cubic scandium(III) oxide, migration of the Hf_{Sc}–Vac_{Sc} pair, path: the lowest for long-range travel, charge -2 by DFT-HSE06 (remark: not checked against measurements) -> lowest principal value of the saddle's elastic dipole less the ground state's orientation average (positive if it expands the crystal) -15.8 eV, middle principal value of the saddle's elastic dipole less the ground state's orientation average (positive if it expands the crystal) 0.6 eV, highest principal value of the saddle's elastic dipole less the ground state's orientation average (positive if it expands the crystal) 5.8 eV
sinoite (disilicon dinitride oxide), As diffusing interstitially, path: the lowest for long-range travel along one line, charge +1 by DD-r2SCAN (remark: a change of spin could lower the barrier; a rival form or path lies close; not checked against measurements) -> lowest principal value of the saddle's elastic dipole less the ground state's orientation average (positive if it expands the crystal) -4.2 eV, middle principal value of the saddle's elastic dipole less the ground state's orientation average (positive if it expands the crystal) 0.1 eV, highest principal value of the saddle's elastic dipole less the ground state's orientation average (positive if it expands the crystal) 4.1 eV